Simulation summary

HSE gives CuCoMnO4 [No. 91] a theoretical lowest direct bandgap of 0.95 eV.

HSE predicts that KBa2AcF8 [I-4m2] has a theoretical lowest direct bandgap of 8.79 eV, a bandgap calculated with spin–orbit coupling (SOC) of 8.57 eV and a theoretical smallest direct gap including spin–orbit coupling (SOC) of 8.63 eV.

HSE predicts that CsLiBeBr4 [P21/m] has a theoretical lowest direct bandgap of 5.52 eV and a bandgap calculated with spin–orbit coupling (SOC) of 5.49 eV.

HSE gives RbNaMgP2O7 [No. 36] a theoretical lowest direct bandgap of 5.97 eV and a bandgap calculated with spin–orbit coupling (SOC) of 5.96 eV.